InAl₇N₈ (indium aluminum nitride) (space group Cm, no. 8), interstitial cobalt, chemically ordered alloy, elemental reservoirs (Δμi = 0 for all species) by rev-vdW-DF2 with HSE06 band edges (remark: a lower state may be missing; not checked against measurements) -> formation energy ΔEf with the Fermi level at the center of the bandgap 4.61 eV, lowest-formation-energy charge state at midgap 1 e